DFT results

formula  space group  method  remark  result
Mo1 O3  P6/mmm  r2SCAN meta-GGA  -  percent expansion of the a axis for 1% volume expansion 0.36; axial strain εc (%) at a volume strain of 1% 0.28
Br1 O1 Pr1  P4/nmm  r2SCAN meta-GGA  without LO-TO splitting  maximum zone-center phonon frequency (no LO-TO splitting) 477 cm⁻¹